Computed values

Q: What does r2SCAN meta-GGA give for a periodically ordered alloy containing 1 Ti_Mo per 16 Mo lattice sites in Mo (space group Im-3m) (charge-neutral Mo15Ti cell with Pm-3m symmetry, uniaxial tensile loading along [100], all other stress components relaxed to zero)?
A: The separation of the neighboring molybdenum atoms pulled apart most under tensile loading to 0% strain is 3.160 Å, the separation of the neighboring molybdenum atoms pulled apart most under tensile loading to 1% strain is 3.194 Å, the separation of the neighboring molybdenum atoms pulled apart most under tensile loading to 2.5% strain is 3.243 Å, the separation of the neighboring molybdenum atoms pulled apart most under tensile loading to 5% strain is 3.327 Å, the separation of the neighboring molybdenum atoms pulled apart most under tensile loading to 7.5% strain is 3.410 Å and the separation of the neighboring molybdenum atoms pulled apart most under tensile loading to 10% strain is 3.493 Å.